Sc2S3 (scandium sulfide) (R-3c, rhombohedral), (11-20) biaxial strain, ε = +0.8%; hybrid DFT (HSE06); theoretical bandgap: 2.6 eV [observed: unstrained Sc2S3 (Fddd): band gap 2.8 eV]
ordered NaIn0.5Ga0.5Se2 (I-4, tetragonal), 0.5 GPa; PBE0-1/3; theoretical bandgap: 3.9 eV